r²SCAN predicts that an O atom (bonded to 1 In, 2 Ga and 1 Zn; 3.46 Å from the defect) at an O vacancy (charge 0; the missing O was bonded to 1 In and 2 Ga; nearest metals In at 1.7 Å, Ga at 1.8 Å, Ga at 2.6 Å, Ga at 3.1 Å and In at 3.8 Å) in In-Ga-Zn oxide (amorphous, 3:2:1 metal atomic ratio) (remark: not checked against measurements; a learned potential made the glass; with the core hole its sign may differ) has an initial-state ΔBE(O 1s) vs. the O mean in the defect-free film of 0.37 eV and an O 1s binding energy shift without final-state effects, relative to the same atom in the absence of the defect of -0.26 eV.
RPBE//rev-vdW-DF2 gives SiCl$_4$ adsorbed on Si-terminated Mo$_3$Si(110) precovered with 17.7 Mo per nm² (1.35 nm² cell) (remark: the same calculation in rev-vdW-DF2 missed its lab check on clean surfaces; an adsorbed state may be short-lived; it may split as it lands) a ΔE$_{ads}$ (negative for stable adsorption) of 0.00 eV.
GGA-PBEsol gives a Cd-for-Si substitution (CdSi) in β-trisilicon tetranitride (charge -2) (remark: its small supercell probably lowers the symmetry) a smallest eigenvalue of the on-site force-constant matrix of Cd of 13.8 eV/Å², a Cd self-force constant in the principal direction of intermediate stiffness of 16.8 eV/Å² and an on-site IFC of Cd (stiffest axis) of 21.0 eV/Å².
r²SCAN gives an O atom (bonded to 2 In and 2 Ga; 2.82 Å from the defect) at interstitial H (charge -1; as a hydroxyl; nearest metals Ga at 2.6 Å, In at 2.6 Å, In at 2.6 Å, Ga at 3.1 Å and In at 3.2 Å) in amorphous In-Ga oxide (In:Ga = 1:1) (remark: not checked against measurements; a learned potential made the glass; it may ionize in a larger cell; metals trap two of the electrons, and in HSE06 such forms are almost never as stable as charge +1; includes a lasting rearrangement of the glass; without the cell's charged background, about 0.2 eV higher per unit of positive charge; with the core hole its sign may differ) an initial-state ΔBE(O 1s) vs. the O mean in the defect-free film of 0.24 eV and an O 1s binding energy shift without final-state effects, relative to the same atom in the absence of the defect of -0.60 eV.
r2SCAN+rVV10 predicts that an isolated Cl adatom on 2% biaxially compressed free-standing monolayer 2H-MoS$_2$ has a charge state with the lowest formation energy at midgap E$_F$ of 0.00 e.
r2SCAN+rVV10 predicts that a Si atom (bonded to N and 3 C; Si-N 1.72 Å, Si-C 1.85 to 1.93 Å) of intact adsorbed SiMe3(NHSiMe3) on bare m-HfO$_2$(001) surface (coverage 0.95 per nm²) (remark: the surface is metastable, as it has a lower form; at best metastable, as a reacted form is lower; a bond of the surface opens) has a z coordinate relative to the highest non-hydrogen atom of the slab without adsorbate of 2.6 Å.
rev-vdW-DF2 gives the band of the torsion of OH bonded to Si (mixed with the antisymmetric Ru-C stretch of C bonded to O and Ru; one mode per cell) at the reacting site after the step Ru(chd)(CO)3 → Ru(chd)(CO)2* + CO (chd = 1,3-cyclohexadiene) on α-cristobalite SiO2(101) with 4.9 single silanols per nm² (1.6 nm² cell) (remark: not checked against measurements; the product may have lower forms) an IR band intensity per simulation cell (electric field along the surface normal) of 1.7 km/mol.
RPBE predicts that Mn substituting for Si at the (113) twin boundary in C54 TiSi2 (one solute atom per 0.72 nm², with a the shortest axis and c the longest) (remark: not checked against measurements) has a lowest segregation energy, referenced to a substitutional site in bulk TiSi$_2$ (negative values favour segregation) of -2.04 eV.